Task: estimate the r2SCAN + T-matrix and Boltzmann transport result for a Re atom occupying a C lattice site (Re_C) in 4H-carborundum (4H polytype, quasi-cubic (k) C site, charge +3, Re relaxed off the site, no free-carrier scattering, 1e20 defects/cm³, averaged over directions) (remark: this method missed its lab check on dopants that give free carriers; the defect's scattering is probably a little low).
Answer: lattice thermal conductivity at 300 K with defect scattering from force-constant changes only 214 W/m-K